We ran optB88-vdW//rev-vdW-DF2 on SiH2I2 adsorbed on Ru/Si-terminated CsCl-type RuSi(110) (remark: the same calculation in rev-vdW-DF2 missed its lab check) and found that its adsorbate binding energy (negative = attractive) is -1.72 eV and its formation energy w.r.t. HI(g) + SiH4(g) + H2(g) is -3.09 eV.
We ran B2GP-PLYP-D3(BJ)//ωB97X-D3(BJ) on the gas-phase dissociation AlMe2(OSiH3) → AlMe2 + SiH3O (remark: not checked against measurements) and found that its 0 K bond dissociation energy is 5.96 eV.
When one Ar atom in a-SiOC (9 at.% C, H-free, Si42C10O64 supercell) is calculated with PBE0-D3(BJ) on r2SCAN+rVV10 geometries (remark: not checked against measurements; the glass is a bond-switching model; in some cells the top is approximate, as no saddle converged), the median permeation barrier over 5 cells (highest point on the lowest-barrier path through the glass, relative to the free gas) is 0.90 eV and the median diffusion barrier over 5 cells (highest point on the lowest-barrier path through the glass, relative to the lowest-energy site) is 1.16 eV.
When the reaction CCCC* → CCC* + C* on Co/Si-terminated CoSi(100) is calculated with rev-vdW-DF2 (remark: this method missed its lab check; the surface itself rearranges), the reaction barrier measured from the adsorbed reactant is 0.87 eV.
We ran RPBE//rev-vdW-DF2 on the reaction Rh(CH2CHCH2)* + H* → Rh* + CH3CHCH2* on Si-terminated MnP-type RhSi(011) (axes b < a < c) (remark: this method puts whole depositions too far uphill) and found that its ΔE of reaction with adsorbates at infinite separation is 0.72 eV.
When an O atom (bonded to 4 In; 2.75 Å from the defect) at an O vacancy holding two H (charge +2; as one H on metal and a hydroxyl; the missing O was bonded to 3 In and 1 Zn; nearest metals Zn at 1.9 Å, In at 2.1 Å, In at 2.2 Å, In at 2.4 Å and In at 3.6 Å) in amorphous multicomponent oxide with In, Ga and Zn cations in a mole ratio of 4:1:1 is calculated with r²SCAN (remark: not checked against measurements; a learned potential made the glass; without the cell's charged background, about 0.2 eV higher per unit of positive charge; with the core hole its sign may differ), the O 1s binding energy shift without final-state effects, relative to the O average in the defect-free film is -0.27 eV and the change in the atom's initial-state O 1s binding energy on introducing the defect is 0.05 eV.
We ran r²SCAN on the (0001) I3 (T2) stacking fault in BN (#186) (image separation of 50 Å) (remark: not checked against measurements; a shift away from the gap comes only from the repetition) and found that its calculated bandgap narrowing is -0.048 eV, its ΔEv relative to the perfect crystal is -0.001 eV and its E_CBM − E_CBM(perfect crystal) is 0.047 eV.
When an In atom (in C6H15InN; bonded to 2 C, and to 3 Cu of the surface) of reacted (3-dimethylaminopropyl)dimethylindium (split into C6H15InN (on Cu) and CH3 (on Cu)) on clean (111) surface of copper (adsorption density 1.14 nm⁻²) is calculated with r2SCAN ΔSCF on r2SCAN+rVV10 geometries (remark: its lab check passed, but had no case like this; its calibration, in a metal, may not carry over; other products may be lower), the In 3d5/2 BE (vs. EF, one-point calibration to experiment) is 443.70 eV.
We ran PBEsol + a wind-force scattering model on the jump of one host Al atom into a neighboring Al vacancy in Al3Li (Pm-3m) (2.83 Å jump with fractional vector 0, 0.5, 0.5) (remark: the same calculation in r2SCAN missed its lab check) and found that its electron-wind coefficient K = Z*_wind ρ for current along the jump (negative for a push along the electron flow) is -126 μΩ cm.
When the reaction O-H* + AlMe2Cl → O-AlMeCl* + CH4 (first ligand exchange) on hydroxylated α-Al2O3(0001), with 15.3 bridging OH per nm² (1.37 nm² cell) is calculated with transition-state theory on rev-vdW-DF2//r2SCAN+rVV10 (remark: r2SCAN+rVV10 missed its lab check on barriers), the log10(k/s⁻¹) from the adsorbed state at 100 °C is 6.0, the log10(k/s⁻¹) from the adsorbed state at 200 °C is 7.4, the log10(k/s⁻¹) from the adsorbed state at 300 °C is 8.3 and the log10(k/s⁻¹) from the adsorbed state at 400 °C is 8.9.
When the reaction O(surface) + H2S(g) → S(surface) + H2O(g) on initially bare bixbyite In2O3(111), after replacing 1.7 O per nm² by S (cell area 1.78 nm²) is calculated with HSE06//r2SCAN+rVV10 (remark: not checked against measurements), the mean ΔE_rxn from zero up to this coverage is -1.41 eV and the mean ΔE_rxn from 0.6 nm⁻² up to this coverage is -1.37 eV.
We ran transition-state theory with Eckart tunneling on PW6B95-D3(BJ)//ωB97X-D3(BJ) on the gas-phase ligand exchange Cu(acac)2 + AlH(CH3)2 → CuH(acac) + Al(acac)(CH3)2 (acac: acetylacetonate) (remark: not checked against measurements; in ωB97M-V at 300 °C it's limited by collisions, so only an upper bound; overstated, as the saddle lies below the reactants) and found that its log10 k at 100 °C (high-pressure limit, k in cm³ molecule⁻¹ s⁻¹) is -9.5, its log10 k at 200 °C (high-pressure limit, k in cm³ molecule⁻¹ s⁻¹) is -9.4, its log10 k at 300 °C (high-pressure limit, k in cm³ molecule⁻¹ s⁻¹) is -9.4 and its log10 k at 400 °C (high-pressure limit, k in cm³ molecule⁻¹ s⁻¹) is -9.4.
When gaseous ReF3 (name: rhenium trifluoride) is calculated with ωB97M-V//ωB97X-D3(BJ) (remark: the singlet is spin-contaminated, so the true gap is probably about twice this), the Eel(S = 0) − Eel(S = 1) is 0.40 eV.
When an O atom (neighbours Ga at 1.88 Å (which has 4 O), Ga at 2.00 Å (5 O), Ga at 2.14 Å (6 O); 2.95 Å from the defect) at an O vacancy (charge +1; the missing O was bonded to 1 In and 1 Ga; nearest metals Ga at 1.9 Å, In at 1.9 Å, Ga at 2.7 Å, Zn at 3.0 Å and Ga at 3.6 Å) in amorphous multicomponent oxide with In, Ga and Zn cations in a mole ratio of 1:4:1 is calculated with LAK on r2SCAN geometries (remark: a learned potential made the glass; this form is never the stable one in HSE06), the s contribution to the local spin moment in the PAW sphere is 0.004 electrons and the p spin population ρp inside the atom's PAW sphere is 0.045 electrons.
We ran B2GP-PLYP-D3(BJ)//ωB97X-D3(BJ) on the gas-phase dissociation ZnMe(CH2Ph) → ZnMe + CH2Ph (remark: not checked against measurements; spin-contaminated) and found that its 0 K bond dissociation energy is 2.74 eV.
We ran ωB97X-D3(BJ) on gaseous C2H6⁺ (doublet, cation of: ethane) and found that its zero-point vibrational energy (ZPVE) is 1.869 eV, its lowest harmonic frequency is 244 cm-1 and its highest harmonic frequency ω_max is 3267 cm-1.
When Sc-substituted polar orthorhombic Hf0.5Zr0.5O2 with Sc on 6.25% of cation sites and 1.56% of the O sites vacant to compensate it (biaxially strained (+2%) (001) film, one Hf15Zr15Sc2O63 special quasi-random supercell, monodomain state, direction 1 the long axis and direction 3 the polar axis, with P measured from fluorite) is calculated with r2SCAN+rVV10 (remark: not checked against measurements), the piezoelectric constant e33 is -1.93 C/m², the piezoelectric constant e31 is -2.58 C/m², the piezoelectric constant e32 is -1.78 C/m², the piezoelectric constant e15 is -0.49 C/m² and the piezoelectric constant e24 is 0.49 C/m².
We ran r2SCAN + Kubo-Greenwood on PBEsol geometries on a random distribution of Si on the Ta sublattice of TaN (#225) (c = 5.8/100 per lattice site, or 12% relative to Ta sites only, static ions, directional average) (remark: not checked against measurements; the perfect host distorts too; part may come from the host's own distortion; many defects may have changed form on relaxing) and found that its residual resistivity ρ0 is 133 μΩ cm and its ratio of residual resistivity ρ0 to defect content is 23 μΩ cm per % of sites.
We ran r2SCAN on HSE06 geometries on the Ti interstitial (Ti_i) in wurtzite GaN (#186) (charge +2, spin 1, about C3v symmetry, nucleus: Ga with 4 N at 1.90 to 2.03 Å and 1 Ti at 2.65 Å, 2.65 Å from the atom with the most spin, mean of 3 alike) (remark: the sign means little, as η is near 1) and found that its ⁶⁹Ga quadrupole coupling constant is 27.7 MHz.
We ran rev-vdW-DF2 on CN adsorbed on Al-terminated γ-TiAl(110) (remark: this method missed its lab check) and found that its formation energy w.r.t. CH4(g) + NH3(g) + H2(g) is 1.34 eV.
We ran transition-state theory on r2SCAN+rVV10 on the reaction MoOCl4 → MoOCl4* (between the inhibitors) at a full inhibitor layer of butanethiol (bound by BuSH → C4H9S* + ½ H2; 5.9 per nm²) on bare molybdenum(110) (1.54 nm² supercell, gas pressure 10 Pa) (remark: not checked against measurements; each molecule is taken to wait as the bound ion; from a constrained structure, not a true saddle; the adsorbed precursor is ionized, so this holds only at about one per cell; the inhibitors move aside, over an unknown barrier; the top may be a constrained point on the way into the layer; with estimated vibrations) and found that its log10 of the attempt frequency for reaction from the adsorbed state in s⁻¹ at 400 °C is 12.2 and its log10(k/s⁻¹) from the adsorbed state at 400 °C is -5.1.
We ran r2SCAN-D4//ωB97X-D3(BJ) on gaseous AlEt3 (name: triethylaluminium) (remark: this method's mean absolute error is over its lab check's limit) and found that its vertical ionization energy is 8.45 eV.
When the band of the Si-O stretch of OH bonded to Si (mixed with the motion of the slab's own bonds; the lower in wavenumber of 2 such; 11 modes per cell) on 4H-SiC(0001) surface with each topmost Si atom terminated by one OH group (simulation cell of 1.0 nm²) is calculated with rev-vdW-DF2 (remark: an idealized termination), the mean harmonic wavenumber weighted by IR intensity is 819 cm-1.
When the P interstitial (P_i) in wurtzite AlN (ground-state configuration along the migration path) is calculated with r²SCAN (remark: not checked against measurements), the relaxation volume ΔV_rel of the -1 charge state, Fermi energy at the valence band edge is 21.9 Å^3 and the relaxation volume at charge -1, Fermi level at the bottom of the conduction band is 15.2 Å^3.
We ran ωB97M-V//ωB97X-D3(BJ) on gaseous FeOF (name: fluorooxoiron) (remark: not checked against measurements; the double hybrid and the other functionals disagree; a ground state's spin is unsure) and found that its adiabatic ionization energy (AIE) is 10.82 eV.
When DB_In (back bonds to 2 As + 1 O) near the HfO2/InAs interface on the In-terminated (001) face of InAs (0.3 Å into the InAs from interface 1, the upper cation-terminated (001) face of InAs against HfO2, total charge 0, reaction: In• + H2 → In-H + H) is calculated with r2SCAN+rVV10 + transition-state theory with a kT/h prefactor (remark: one path at one site in one model; the released atom ends up bonded, not free; an end point may not be fully relaxed; not checked against measurements), the log10(kf/s⁻¹) with zero-point energy correction at 125 °C is -1.7 and the log10(kf/s⁻¹) with zero-point energy correction at 400 °C is 4.5.
We ran rev-vdW-DF2 on RuCp2 adsorbed on Ru(0001) precovered with 3.8 NH per nm² (A = 1.59 nm²) (remark: this method missed its lab check on clean surfaces; it binds differently on the clean surface) and found that its ΔE_ads relative to the clean surface (positive = weaker adsorption) is 0.41 eV.
We ran BEEF-vdW on rescaled rev-vdW-DF2 geometries on the Ge_Ti defect 1.3 Å beneath the Al-terminated (110) surface of Al3Ti (germanium relaxes away from the ideal site) (remark: the same calculation in rev-vdW-DF2 missed its lab check on pure metals) and found that its substitution energy E_sub (Ge on the Ti site, elemental solid reference states) is 2.03 eV and its E_seg (vs. equivalent site 4.0 Å deep, negative when this site is preferred) is -0.11 eV.
We ran r²SCAN on La-doped wurtzite AlN with La on 8.33% of cation sites ((0001) film, -3% biaxial strain, one Al44La4N48 SQS) (remark: the same calculation in r2SCAN+rVV10 missed its lab check) and found that its k_t² is 2.4 %.
When SrPdCd2 (#63) (r2SCAN-optimized geometry with lattice parameters a < c < b) is calculated with r2SCAN + spin-orbit coupling, the Sharvin conductance per unit area through the (111) plane is 0.504 ×10¹⁵ S/m².
We ran r2SCAN + a Boltzmann size-effect model on Ti2PbC MAX phase ((11-20) surface orientation, [1-100] transport direction, no grain boundaries, purely diffuse surface scattering) (remark: not checked against measurements; its bulk resistivity comes from a calculation that missed its lab check) and found that its line resistivity at 295 K (5 nm CD, aspect ratio 1) is 28.1 μΩ cm, its line resistivity at 295 K (10 nm CD, aspect ratio 1) is 21.4 μΩ cm and its line resistivity at 295 K (20 nm CD, aspect ratio 1) is 17.9 μΩ cm.
We ran transition-state theory on ωB97M-V//r2SCAN+rVV10 on the reaction C3H9OSi* + H2 → C3H10OSi + H* at a full inhibitor layer of (dimethylamino)trimethylsilane (bound by SiMe3(NMe2) + H* → SiC3H9* + C2H7N; 3.0 per nm²) on hydroxylated m-ZrO2(-111), bridging OH coverage 4.5 nm⁻² (1.33 nm² supercell, gas pressure 10 Pa) (remark: r2SCAN+rVV10 missed its lab check on layers' densities and losses; a higher saddle may lie on the way; a lower path may exist) and found that its Arrhenius activation energy of the reaction from the adsorbed state at 250 °C is 1.22 eV, its log10(k/s⁻¹) from the adsorbed state at 250 °C is -3.1, its lg(k_rev/s⁻¹), T = 250 °C is 10.9 and its log10 of the reactive sticking coefficient at 250 °C is -17.3.